Calculated properties

Task: estimate the r2SCAN meta-GGA result for VMoRu2 (P4/mmm).
Answer: width of hyperbolic range 0.00 eV and mean interband ε2 from 800 to 2500 nm 60

Task: estimate the r2SCAN meta-GGA result for Cu2AuGa2 (C2/m).
Answer: nearest neighbours (Cu–Cu) 2.39 Å, nearest neighbours (Cu–Ga) 2.43 Å and nearest neighbours (Cu–Au) 2.63 Å

Q: What does r2SCAN meta-GGA give for MnIrPtAl (I-4m2)?
A: The mean Bader charge (Mn) is 0.96 e, the mean Bader charge (Ir) is -1.60 e, the mean Bader charge (Pt) is -1.49 e and the mean Bader charge (Al) is 2.12 e.

Task: estimate the r2SCAN+U result for CsNa2MnO4 (I-42m).
Answer: electron mass (in the ab plane) 47 m_e and electron mass (along c) 7.2 m_e